Simulation summary

formula  symmetry  method  elastic shear modulus [GPa]  Young's modulus (Y) [GPa]
Co2P2O7  P21/c  r2SCAN+U  56  144
CsGaTe2  C2/c, No. 15  r2SCAN+rVV10  6  17
Fe3Ni2Te4  C2/m, No. 12  r2SCAN  24  64
La2O4Sr  Fd-3m, No. 227  r2SCAN  33  88
F2N6Y6Zr  R-3m, No. 166  r2SCAN  93  223
Zr26N27  Fm-3m  r2SCAN  160  397
Hf5Pd25Te8  I4/m, No. 87  r2SCAN  25  60
AlIn2Rh3  P2/m, No. 10  r2SCAN  62  167
Be3Ca2F12O4SSr2  P-4m2, No. 115  r2SCAN+rVV10  23  63
Cu2Si2Zr  I4/mmm, No. 139  r2SCAN  77  198
Mg3O12Si4  P-1, No. 2  r2SCAN+rVV10  33  85
As2CsGa2Si4Zr8  Cmmm, No. 65  r2SCAN  54  135
Si2Sm5Tl  I4/mcm, No. 140  r2SCAN+rVV10  33  84
As16AuCo7O48  P1, No. 1  r2SCAN+U  79  204
Mg3S8  R-3  r2SCAN+rVV10  17  46
Rh2BiSb  P21/m  r2SCAN+D4  52  138